a Si dangling bond (backed by two Si and one O) with added H near the interface of HfO2/SiO2 on Si(001), 0.6 Å into the Si from interface 1, the upper (001) face of Si against SiO2 / HSE06 (remark: one site in one model; a lower structure may be missing; this method missed its lab check) / binding energy E_b (> 0 if bound) with respect to the H interstitial 6.5 Å deep in Si, for E_F at the Si VBM: 1.68 eV / binding energy relative to interstitial H at a depth of 6.5 Å in the Si (positive if bound) with the Fermi level at Si midgap: 2.65 eV / energy released on capture of an interstitial H atom from 6.5 Å inside the Si (E_C − E_F = 0 in Si): 2.54 eV